DFT results

Formula & Functional & Remark & Result \\
\hline
Nb single atom + V_S(top) in free-standing 1T-TiS2 monolayer & RPBE on r²SCAN+rVV10 geometries & not checked against measurements; a trap on the path costs more to leave; assumes that the spin changes freely & permeation barrier through the sheet from the upper side, relative to the adsorption site where the atom lands 0.56 eV; energy barrier for penetration through the sheet from below, measured from the landing site 1.26 eV \\
one V atom on free-standing monolayer 1H-MoS2 with Re in place of one Mo & r²SCAN+rVV10 & not checked against measurements; a trap on the path costs more to leave; assumes that the spin changes freely & energy barrier for passing through the monolayer from the landing site 1.18 eV \\
one Cl atom on free-standing monolayer 1H-WS2 with one S vacancy in the upper face & rev-vdW-DF2 on r²SCAN+rVV10 geometries & r2SCAN+rVV10 missed the one such barrier measured; bonds of the sheet break open; the atom probably desorbs more easily than it passes; partly strain, at r2SCAN+rVV10's lattice constant & E_b (from above, from the landing site) 7.42 eV; penetration barrier from the landing site, approaching from below 5.60 eV \\
one Sc atom on free-standing monolayer 1H-WS2 with O in place of one S of the upper face & RPBE on r²SCAN+rVV10 geometries & not checked against measurements & permeation barrier through the sheet from the upper side, relative to the adsorption site where the atom lands 4.65 eV; energy barrier for penetration through the sheet from below, measured from the landing site 3.56 eV \\